At the PET-OMat-S (machine-learned potential) level, Cu₆PtNi (space group #187) shows an E_form of 0.0 eV/atom.
At the r²SCAN level, a 2D form of Mo₂S₃Se (space group #12) (thickness 1 layer) (remark: doubtful) shows an ionization potential (IP) of 5.8 eV.
According to PBE, CdSnPBi (11-20) (space group #160) (slab thickness = 4.5 Å) has a γ_surf of 0.3 J/m².
At the LDA level, Pb substituting for Sb in a sheet of Bi4Sb2Te9 (1 in 4) shows a WF of 5.4 eV.
According to GLLB-SC, SrFCl (space group #194) has a calculated minimum direct energy gap of 10.01 eV.
At the PET-MAD-S 1.6 (machine-learned potential) level, HfZr₃Au₆In₆ (space group #121) shows a bulk elastic modulus of 100 GPa.
At the r2SCAN+rVV10 level, a Sb_Ta center in TaMoS₂Te₂ (space group #187) (1 in every 4 substituted) shows a mean density of states in a window of roughly ±0.4 eV centred on EF of 0.313 states/eV per atom.
According to PBEsol, a 2D form of palladium disulfide has an ionization potential (IP) of 5.6 eV.
At the HSE06@PBE level, SnGeSi₄ (010) (space group #44) (d_slab = 12.0 Å, hydrogen termination) shows an ionization potential (IP) of 4.4 eV.
According to SevenNet-l3i5 (machine-learned potential), palladium diselenide (001) (space group #205) (slab thickness = 6.2 Å) has a γ_surf of 0.0 J/m².
At the PBE level, a Sc_Hf center in HfTiGe₂Si₂ (space group #22) (with 25% scandium) shows a mean density of states in a window of roughly ±0.4 eV centred on EF of 0.390 states/eV per atom.
In the lab, unstrained ZnF2 (P42/mnm) shows a band gap of 7.0 eV. At the LDA level, rutile zinc fluoride (space group #136) (+1.6% biaxial strain in the (001) plane) shows a calculated largest energy gap near the Fermi level of 3.242 eV and a calculated energy of the lowest unoccupied state relative to the highest occupied state of 3.242 eV.
At the r2SCAN+D3(BJ) level, lithium vanadium oxyfluoride (110) (space group #12) (slab thickness = 7.9 Å) shows a calculated minimum direct energy gap of 0.653 eV.
At the PET-OMat-S (machine-learned potential) level, hexagonal CoNiP shows an energy of mixing ΔE_mix (reference states: Ni₂P and Co₂P, both in space group P-62m) of 14.02 meV atom⁻¹.
At the r²SCAN level, γ-titanium aluminide (110) (slab thickness = 12.0 Å) (remark: doubtful: it includes the strain energy of another functional's geometry) shows a γ_surf of 1.8 J/m².
Experimentally, MgSe (phase not stated) has a density of 4.21 g/cm³. At the PBEsol level, zinc blende magnesium selenide (space group #216) shows a lattice parameter a of 5.936 Å, a mass density of 3.279 g/cc, a ⟨dNN⟩ of 2.571 Å and a shortest interatomic distance of 2.571 Å.